Mg6SSe2Te3 (Pm), +2.4% biaxial strain in the (100) plane by PBEsol → E_strain 6.022 meV/atom, mean in-plane stress (negative in compression) 1.389 GPa
orthorhombic BeHg3S2Se2 (Fmm2, orthorhombic), -2% equibiaxial strain in (001) by r2SCAN → E_strain 3.760 meV/atom, mean in-plane stress (negative in compression) -1.274 GPa
tetragonal Mg2CdZnO4 (P-4m2, tetragonal), under uniaxial strain of +0.5% in the [001] direction by r2SCAN → E_strain 0.049 meV/atom, axial stress under uniaxial loading (tensile positive) 0.248 GPa
tetragonal MgB2GeN4 (I-42m, tetragonal), under uniaxial strain of +2.4% in the [100] direction by r2SCAN → E_strain 4.037 meV/atom, axial stress under uniaxial loading (tensile positive) 6.500 GPa
BeCdZn2S4 (R3m), +3% biaxial strain in the (0001) plane, other dimensions held by PBEsol → E_strain 16.80 meV/atom, mean in-plane stress (negative in compression) 4.394 GPa
rhombohedral GeSb2Te4 (R3m, rhombohedral), +1.5% [1-100]/[0001] shear strain by optB86b-vdW → E_strain 0.318 meV/atom, shear stress component 0.228 GPa
tetragonal AgSc2AsSe2 (I-4m2, tetragonal), under uniaxial strain of +3% in the [100] direction by r2SCAN → E_strain 2.154 meV/atom, axial stress under uniaxial loading (tensile positive) 0.811 GPa
BaNiPF (P4/nmm), -1.6% biaxial strain in the (001) plane by PET-MAD-S 1.6 (machine-learned potential) → E_strain 3.249 meV/atom, mean in-plane stress (negative in compression) -1.769 GPa
B20 CoSi (P2_13, cubic), under uniaxial strain of +1.5% in the [111] direction by HISS → E_strain 2.043 meV/atom, axial stress under uniaxial loading (tensile positive) 4.484 GPa
LiNbO3-type ZnSnO3, under uniaxial strain of +0.75% in the [0001] direction by SevenNet-l3i5 (machine-learned potential) → E_strain 0.356 meV/atom, axial stress under uniaxial loading (tensile positive) 1.298 GPa
Ag2InGaSe2Te2 (C2), +1% biaxial strain in the (001) plane by PET-OMAD-S+D3(BJ) (machine-learned potential) → E_strain 1.276 meV/atom, mean in-plane stress (negative in compression) 0.721 GPa
tetragonal Hg4SSeTe2 (I-42m, tetragonal), under uniaxial strain of -1.2% in the [110] direction by PBEsol → E_strain 0.566 meV/atom, axial stress under uniaxial loading (tensile positive) -0.498 GPa
Al3GaP2As2 (Amm2), +0.8% uniaxial strain along [100] by GFN1-xTB (tight binding) → E_strain 0.398 meV/atom, axial stress under uniaxial loading (tensile positive) 0.723 GPa
cassiterite (SnO2), under uniaxial strain of -3% in the [110] direction by r2SCAN → E_strain 13.66 meV/atom, axial stress under uniaxial loading (tensile positive) -11.81 GPa
CaSn2S3 (I4/mmm), +1.5% uniaxial strain along [100], other dimensions held by HSE06 → E_strain 1.766 meV/atom, axial stress under uniaxial loading (tensile positive) 1.531 GPa
hexagonal GeO2, -3% equibiaxial strain in (0001) by rigid-ion Morse (force field) → E_strain 3.929 meV/atom, mean in-plane stress (negative in compression) -1.367 GPa